* Ge (space group Fd-3m), in uniaxial strain normal to (110), lateral lattice held: PBEsol tensile Cauchy stress σ at a strain of 18% 13.7 GPa, tensile Cauchy stress σ at a strain of 21% 14.4 GPa, tensile Cauchy stress σ at a strain of 24% 14.7 GPa, tensile Cauchy stress σ at a strain of 27% 14.8 GPa, tensile Cauchy stress σ at a strain of 30% 14.6 GPa, tensile Cauchy stress σ at a strain of 33% 14.2 GPa
* nickel monosilicide (NiSi) (space group Pnma, orthorhombic), MnP-type, b < a < c, uniaxial tension along [100], all other stress components relaxed: RPBE (remark: not well converged with the k-mesh, so an early peak may not be real) tensile Cauchy stress σ at a strain of 1% 1.38 GPa, tensile Cauchy stress σ at a strain of 1.75% 2.24 GPa, tensile Cauchy stress σ at a strain of 2.1% 2.67 GPa, tensile Cauchy stress σ at a strain of 2.5% 3.10 GPa, tensile Cauchy stress σ at a strain of 2.8% 3.22 GPa, tensile Cauchy stress σ at a strain of 3.1% 3.10 GPa
* calcium fluoride (CaF₂) (space group Fm3̄m, cubic), C1 (fluorite) structure, fully relaxed tensile deformation in the [100] direction: r2SCAN tensile Cauchy stress σ at a strain of 1% 1.49 GPa, tensile Cauchy stress σ at a strain of 2.5% 3.67 GPa, tensile Cauchy stress σ at a strain of 5% 7.18 GPa, tensile Cauchy stress σ at a strain of 7.5% 10.6 GPa, tensile Cauchy stress σ at a strain of 10% 13.8 GPa
* gallium(III) nitride (GaN) (space group P6₃mc, hexagonal), wurtzite-type, stretched along [21̄1̄0] with transverse and shear stresses relaxed to zero: r2SCAN tensile Cauchy stress σ at a strain of 15% 32.3 GPa, tensile Cauchy stress σ at a strain of 17.5% 35.0 GPa, tensile Cauchy stress σ at a strain of 20% 37.1 GPa, tensile Cauchy stress σ at a strain of 22.5% 38.5 GPa, tensile Cauchy stress σ at a strain of 25% 39.1 GPa, tensile Cauchy stress σ at a strain of 26.4% 39.0 GPa
* cadmium telluride (CdTe) (space group F4̄3m, cubic), [100] tensile deformation with full transverse and shear relaxation: RPBE (remark: past the first instability in r2SCAN) tensile Cauchy stress σ at a strain of 32.5% 8.99 GPa, tensile Cauchy stress σ at a strain of 35% 9.45 GPa, tensile Cauchy stress σ at a strain of 37.5% 9.83 GPa, tensile Cauchy stress σ at a strain of 40% 10.1 GPa, tensile Cauchy stress σ at a strain of 42.5% 10.2 GPa, tensile Cauchy stress σ at a strain of 45% 10.2 GPa
* tungsten (W) (space group Im3̄m, cubic), relaxed [111] tensile loading at a fixed hydrostatic pressure of −2 GPa, stress and strain measured from equilibrium at that pressure: PBEsol tensile Cauchy stress σ at a strain of 1% 3.59 GPa, tensile Cauchy stress σ at a strain of 2.5% 8.39 GPa, tensile Cauchy stress σ at a strain of 5% 15.4 GPa, tensile Cauchy stress σ at a strain of 7.5% 21.1 GPa, tensile Cauchy stress σ at a strain of 10% 25.2 GPa, tensile Cauchy stress σ at a strain of 12.5% 28.9 GPa
* aluminum (Al) (space group Fm3̄m, cubic), constant hydrostatic P = 8 GPa, tension ∥ [100], other σij relaxed, σ and ε referenced to the state under P alone: PBEsol (remark: past the first instability in r2SCAN) tensile Cauchy stress σ at a strain of 32.5% 20.6 GPa, tensile Cauchy stress σ at a strain of 35% 20.9 GPa, tensile Cauchy stress σ at a strain of 37.5% 21.2 GPa, tensile Cauchy stress σ at a strain of 40% 21.2 GPa, tensile Cauchy stress σ at a strain of 42.5% 21.2 GPa, tensile Cauchy stress σ at a strain of 45% 21.1 GPa
* NiAl (space group Pm-3m), under a constant hydrostatic tension of 2 GPa, in tension along [111], other stresses relaxed, stress and strain counted from the hydrostatic state: PBEsol (remark: past the first instability in r2SCAN) tensile Cauchy stress σ at a strain of 27.5% 21.9 GPa, tensile Cauchy stress σ at a strain of 30% 21.6 GPa